Computed values

amorphous TiO₂ with 4.1 OH/nm², tetrakis(dimethylamido)hafnium adsorbed on a full inhibitor layer of pyridine (bound by pyridine + H* → C5H6N*; 1.4 per nm²), 1.46 nm² cell by HSE06-D3(BJ)//r2SCAN+rVV10 (remark: not checked against measurements; one patch of a glass that a learned potential made; the reference layer relaxed to a lower form) -> molecular adsorption energy (negative if bound) -1.84 eV